DFT results

Within r2SCAN meta-GGA, the (102) surface of triclinic InGeTaS5 in P-1 (GeS2-terminated, with S beneath) is found to have an occupied surface-state level above the bulk VBM of 0.15 eV and a mean tensile surface stress (τ_11 + τ_22)/2 of -0.1 N/m.
Interstitial F in YOF in Pnma was studied in r2SCAN with HSE06 band edges (remark: further charges may be stable), where its no-phonon line energy for electron trapping by the defect in charge state 0 equals 5.48 eV, its structural relaxation energy after a defect of charge 0 captures an electron equals 1.52 eV, its mean energy of the phonons coupled to electron capture by a center of charge 0 equals 51 meV, its S (Huang–Rhys, lower bound) for e⁻ capture at q = 0 equals 30.0, its configuration-coordinate crossing-point barrier for electron capture by the 0 charge state equals 2.59 eV and its free-to-bound emission peak (radiative electron capture, initial q = 0) equals 3.96 eV.
The (010) surface of C5A3 (Al6Ca5O14) (terminated by 2 O (out of CaO2), with half a layer of Al2O2, Ca (out of CaO2) and 2 O beneath, from the bulk band edges) was studied in r2SCAN meta-GGA, where its VBM depth below vacuum equals 6.7 eV.
C on P's site in chalcopyrite ZnSnP2 in I-42d (in the growth that favours it most) was studied in r2SCAN with HSE06 band edges, where its formation energy (charge 0, Fermi level at VBM) equals 3.06 eV and its formation energy (charge -1, Fermi level at VBM) equals 3.10 eV.
The (101) surface of orthorhombic RhLaS3 in Pnma (S-terminated, with La beneath, from the bulk band edges) was studied in r2SCAN meta-GGA, where its electron affinity equals 4.5 eV.
Within HSE06 on a learned potential's paths, migration of the O vacancy in M'-TaLuO4 in P2/c (ion charge: -2, path: the easiest) is found to have an E_mig of 1.10 eV.
Within r2SCAN meta-GGA, the (110) surface of pyrochlore Ru2Gd2O7 (terminated by half a layer of GdRu, with 2 O beneath, from the bulk band edges) is found to have an electron affinity of 4.1 eV.
Within r2SCAN with HSE06 band edges, F_{O} in rhombohedral GaLaO3 in R-3c is found to have a transition level ε(−/+) measured from the VBM of 5.27 eV and a transition level ε(−/+) measured down from the CBM of 0.20 eV.
N_{O} in rhombohedral PdZnSr3O6 in R-3c was studied in DD-RSH-CAM (remark: further charges may be stable), where its transition level ε(0/2+) measured from the VBM equals 1.85 eV, its transition level ε(0/2+) measured down from the CBM equals 3.47 eV, its transition level ε(−/0) measured from the VBM equals 3.16 eV and its transition level ε(−/0) measured down from the CBM equals 2.17 eV.
Interstitial O in ferroelectric LiTaO3 in R3c was studied in HSE06 hybrid DFT, where its transition level ε(0/+) measured from the VBM equals 1.58 eV, its transition level ε(0/+) measured down from the CBM equals 3.82 eV, its transition level ε(2−/0) measured from the VBM equals 2.90 eV and its transition level ε(2−/0) measured down from the CBM equals 2.51 eV.
O_{P} in monoclinic Mg2Si2AsP3 in C2 (site 2b at 0 0.72 0.5) was studied in r2SCAN with HSE06 band edges, where its 0–0 transition energy for hole capture starting from charge state 0 equals 1.12 eV, its Franck–Condon shift for hole capture at charge 0 equals 0.45 eV, its ⟨ħω⟩ (h⁺ capture, initial q = 0) equals 31 meV, its lower bound on the Huang–Rhys factor S for hole capture in charge state 0 equals 14.5, its classical activation energy for non-radiative capture of a hole by the defect with charge 0 equals 0.25 eV and its emission peak energy for radiative hole capture in charge state 0 equals 0.67 eV.
S on O's site in LaAgOS in P4/nmm was studied in r2SCAN with HSE06 band edges (remark: further charges may be stable; The perfect crystal gains by a distortion that a defect or a carrier set off in another calculation, so it is probably unstable at 0 K, and these numbers are for the undistorted form), where its transition level ε(0/2+) measured from the VBM equals 0.36 eV and its transition level ε(0/2+) measured down from the CBM equals 2.01 eV.
The (101) surface of Gd2BiO2 in I4/mmm (ending in Gd over O) was studied in r2SCAN meta-GGA, where its site-projected magnetic moment of the outermost Gd atoms equals 6.78 μ_B.
O vacancy in normal spinel Mg2TiO4 in Fd-3m was studied in r2SCAN with HSE06 band edges, where its transition level ε(+/2+) measured from the VBM equals 2.43 eV, its transition level ε(+/2+) measured down from the CBM equals 3.87 eV, its transition level ε(0/+) measured from the VBM equals 4.22 eV and its transition level ε(0/+) measured down from the CBM equals 2.08 eV.
P vacancy in BaCuSi2P3 in P21/m (site 4f at 0.38 0.55 0.25, in the growth that favours it most) was studied in r2SCAN with HSE06 band edges, where its midgap formation energy equals 1.74 eV.
A dilute Au solute in eta-Mn3N2 in I4/mmm was studied in r2SCAN meta-GGA (remark: it replaces Mn), where its enthalpy of solution at saturation equals 2.16 eV and its relaxation volume ΔV_rel equals 5.3 Å³ per solute atom.
Within r2SCAN+rVV10, the (113) surface of alpha-HgI2 in P42/nmc (ending in I over Hg) is found to have a surface energy γ of 0.2 J m⁻².
Within r2SCAN with HSE06 band edges, V_{O} in cubic Sn2Lu2O7 in Fd-3m (site 48f at 0.41 0.12 0.12) (remark: further charges may be stable) is found to have a photoluminescence linewidth at 300 K for recombination of a valence-band hole with the defect in charge state 0 of 0.64 eV.
Within r2SCAN meta-GGA, the (101) surface of tetragonal In5RhLa in P4/mmm (terminated by half a layer of La, with In beneath) is found to have a mean tensile surface stress (τ_11 + τ_22)/2 of 1.5 N/m.
The (10-13) surface of hexagonal Nb2TaB6 in P6/mmm (terminated by 3 B, with TaNb2 beneath) was studied in r2SCAN meta-GGA, where its surface energy γ equals 1.8 J m⁻².
V_{Bi} in tetragonal BiCa2SrN in P4/mmm (in the growth that favours it most) was studied in r2SCAN+rVV10 with HSE06 band edges (remark: further charges may be stable), where its formation energy (charge +1, Fermi level at VBM) equals 0.11 eV and its formation energy (charge 0, Fermi level at VBM) equals 0.93 eV.
Within r2SCAN with HSE06 band edges, interstitial Cs in CsRb2CdH5 in I4/mcm is found to have a transition level ε(0/+) measured from the VBM of 3.26 eV and a transition level ε(0/+) measured down from the CBM of 0.53 eV.
Within DD-RSH-CAM, O_{i} in β-K2SO4-type Ba2SiO4 is found to have a transition level ε(0/+) measured from the VBM of 2.23 eV, a transition level ε(0/+) measured down from the CBM of 5.98 eV, a transition level ε(2−/0) measured from the VBM of 4.32 eV and a transition level ε(2−/0) measured down from the CBM of 3.89 eV.
Within r2SCAN meta-GGA, the (111) surface of L12 GaNi3 (GaNi3-terminated, with GaNi3 beneath) is found to have a surface energy γ of 1.8 J m⁻².